We ran HSE on Au at the Al position (Au_Al) in alpha-alumina (charge +1, spin 1/2, about C1 symmetry, nucleus: O with 3 Al at 1.90 to 2.08 Å and 1 Au at 2.01 Å, 2.01 Å from the atom with the most spin) and found that its isotropic ¹⁷O hyperfine coupling a is -13.5 MHz, its axial ¹⁷O hyperfine coupling b (A∥ = a + 2b) is -6.18 MHz, its quadrupole coupling eQVzz/h of ¹⁷O is -6.81 MHz, its field-gradient asymmetry η is 0.48, its net spin on the atom (in its Voronoi cell) is 0.030 electrons and its net s spin on the atom (in its PAW sphere) is 0.002 electrons. When the Zr–C complex (Zr_Hf–C_O) in monoclinic hafnium oxide in P21/c, #14 (charge +1, spin 1/2, on the O site with 3 Hf at a mean 2.08 Å, about C1 symmetry, nucleus: O with 3 Hf at 2.04 to 2.10 Å, 2.75 Å from the atom with the most spin) is calculated with DD-PBE0 on HSE06 geometries, the isotropic ¹⁷O hyperfine coupling a is -11.1 MHz, the axial ¹⁷O hyperfine coupling b (A∥ = a + 2b) is -4.46 MHz, the quadrupole coupling eQVzz/h of ¹⁷O is -0.86 MHz and the net spin on the atom (in its Voronoi cell) is 0.028 electrons. When the Nb–Ga complex (Nb_Zr–Ga_Zr) in baddeleyite (zirconia) (charge +1, spin 1/2, about C1 symmetry, nucleus: O with 3 Zr at 2.04 to 2.20 Å, 2.73 Å from the atom with the most spin) is calculated with DD-PBE0 on HSE06 geometries (remark: a lower, rearranged state exists), the isotropic ¹⁷O hyperfine coupling a is -9.71 MHz, the axial ¹⁷O hyperfine coupling b (A∥ = a + 2b) is -9.32 MHz and the net spin on the atom (in its Voronoi cell) is 0.053 electrons.